First-principles data

hybrid DFT (HSE06) run on tetragonal Hf₃O₈Si (space group #121) finished: computed energy gap = 6.32 eV
DFT (r2SCAN) run on monoclinic O₆Si₂Zr (space group #15) finished: magnetic moment per atom = 0.00 μ_B/atom
DFT (r2SCAN) run on orthorhombic Cu₅Pd₃ (space group #65) finished: D_calc = 10.28 g/cc, decomposition energy (negative if stable) = 10 meV per atom, atomisation energy per atom = 4.08 eV/atom, density of states at the Fermi level = 0.33 per eV per atom
r2SCAN+rVV10 run on monoclinic Na₂O₇P₂Pd (space group #15) finished: shear modulus = 26.4 GPa, Young's modulus (Y) = 67.6 GPa